Simulation summary

formula & system & theory & remark & result \\
\hline
bare TiC(100) slab & reaction Hf(NEtMe)4 → Hf(NEtMe)3* + NEtMe* (Hf(NEtMe)4 = tetrakis(ethylmethylamido)hafnium), A = 1.21 nm² per cell & RPBE//r2SCAN+rVV10 & not checked against measurements & energy of the adsorbed products relative to the separated reactants 1.37 eV \\
amorphous Si2N2O with 1.7 NH2, 3.4 OH and 3.4 NH per nm² & reaction Mo(PhEt)2 → Mo(PhEt)* + PhEt (Mo(PhEt)2 = bis(ethylbenzene)molybdenum), 1.18 nm² cell & r2SCAN+rVV10 & not checked against measurements; a structure isn't fully relaxed; its edge-sharing tetrahedra may be unusually reactive; one patch of a glass that a learned potential made; the slab has a lower form & reaction energy from the separated reactants to the separated products 1.48 eV \\
amorphous MoO3 with 4.1 OH/nm² (model of the native oxide on Mo) & reaction MoCl5 → MoCl4* + Cl* at a full inhibitor layer of butylphosphonic acid (bound by BuPO3H2 + OH* → PC4H10O3* + H2O; 3.4 per nm²), less one molecule per cell,, A = 1.46 nm² per cell & r2SCAN+rVV10 & not checked against measurements; a product has no bond to the surface, and might desorb; a surface atom is drawn up, over an unknown barrier; its electronic state is in doubt; may be too low, as electrons probably enter the slab's coarsely sampled conduction band; one patch of a glass that a learned potential made; the reference layer relaxed to a lower form & energy of the adsorbed products relative to the separated reactants -0.46 eV \\
Mo(110), with half a layer of O in threefold hollows (2×1) & reaction MoO2Cl2 → MoO2Cl* + Cl* at a full inhibitor layer of butanethiol (bound by BuSH → C4H9S* + ½ H2; 5.0 per nm²), 1.82 nm² cell & optB88-vdW//r2SCAN+rVV10 & not checked against measurements; the inhibitors move aside, over an unknown barrier & energy of the adsorbed products relative to the separated reactants 0.10 eV \\
bare W(110) surface & reaction [C3H2N2]H* + MoCl5 → [C3H2N2]MoCl4* + HCl at a full inhibitor layer of imidazole (bound by imidazole → C3H3N2* + ½ H2; 6.1 per nm²), A = 1.48 nm² per cell & optB88-vdW//r2SCAN+rVV10 & not checked against measurements & energy of the adsorbed products relative to the separated reactants -1.63 eV; reaction energy from the separated reactants to the separated products -1.10 eV \\
bare Ta(110) surface & reaction MoCl5 → MoCl4* + Cl* at a full inhibitor layer of aniline (bound by aniline → C6H6N* + ½ H2; 2.4 per nm²), A = 1.23 nm² per cell & optB88-vdW//r2SCAN+rVV10 & not checked against measurements; a product has no bond to the surface, and might desorb & energy of the adsorbed products relative to the separated reactants -2.15 eV \\
clean distorted cubic-phase TaN(100) & reaction MoCl5 → MoCl4* + Cl* at a full inhibitor layer of pyridine (bound by pyridine → C5H4N* + ½ H2; 5.2 per nm²), less one molecule per cell,, A = 1.54 nm² per cell & rev-vdW-DF2//r2SCAN+rVV10 & not checked against measurements; its electronic state is in doubt; the ideal slab's distortion is peculiar to this cell & energy of the adsorbed products relative to the separated reactants -2.24 eV \\
Si(110) surface with each topmost Si atom capped by one hydrogen atom & reaction Si-H* + Hf(NEtMe)4 → Si-NEtMe* + HfH(NEtMe)3 (Hf(NEtMe)4 = tetrakis(ethylmethylamido)hafnium), A = 1.25 nm² per cell & rev-vdW-DF2//r2SCAN+rVV10 & not checked against measurements & reaction energy from the separated reactants to the separated products 0.63 eV \\
amorphous HfO2 with 6.7 OH per nm² & reaction O-H* + HfCpCl3 → O-Hf(C5H5)Cl2* + HCl (HfCpCl3 = trichloro(cyclopentadienyl)hafnium) at a full inhibitor layer of acetylacetone (enol) (bound by Hacac + OH* → C5H7O2* + H2O; 3.3 per nm²), less one molecule per cell,, 1.19 nm² cell & optB88-vdW//r2SCAN+rVV10 & not checked against measurements; one patch of a glass that a learned potential made; the inhibitors move aside, over an unknown barrier & reaction energy from the separated reactants to the separated products 0.19 eV \\
OH-terminated amorphous SiO2 (4.1 OH nm⁻²) & reaction O-[C3H9Si]* + NiCp2 → O-Ni(C5H5)* + [C3H9Si]C5H5 (NiCp2 = bis(cyclopentadienyl)nickel) at a full inhibitor layer of (dimethylamino)trimethylsilane (bound by SiMe3(NMe2) + H* → SiC3H9* + C2H7N; 2.8 per nm²), less one molecule per cell,, A = 1.45 nm² per cell & optB88-vdW//r2SCAN+rVV10 & not checked against measurements; one patch of a glass that a learned potential made; the slab has a lower form & energy of the adsorbed products relative to the separated reactants 1.49 eV \\
bare Cu(111) & reaction Ru(C6H6)(chd) → C12H13Ru* + H* (by C-H scission; Ru(C6H6)(chd) = (benzene)(1,3-cyclohexadiene)ruthenium), 0.88 nm² cell & r2SCAN+rVV10 & not checked against measurements & reaction energy before product desorption, relative to the separated reactants, with the surface annealed -1.02 eV \\
AlN(0001), with NH2 on three in four of the top Al atoms and NH3 on the rest, carrying the product of Mo(PhEt)2 → Mo(PhEt)* + PhEt & reaction Mo(PhEt)* + H2 → Mo(H2)* + PhEt (with the co-reactant's H-H bond parted), A = 1.00 nm² per cell & optB88-vdW//r2SCAN+rVV10 & not checked against measurements; its electronic state is in doubt; the polar slab has an unscreened field; the precursor's own reaction is doubtful & reaction energy from the separated reactants to the separated products 2.11 eV \\